Computed values

| crystal | space group | system | method | surface energy [J/m²] |
|---|---|---|---|---|
| Mg3RhAl3Si2 | P-62m, hexagonal | (10-10)-oriented surface, 5.8 Å film | PET-MAD-S 1.6 (machine-learned potential) | 1.19 |
| IrNiO4 | P2/c, monoclinic | (001)-oriented surface, 10.0 Å film | DFT-r2SCAN | 1.43 |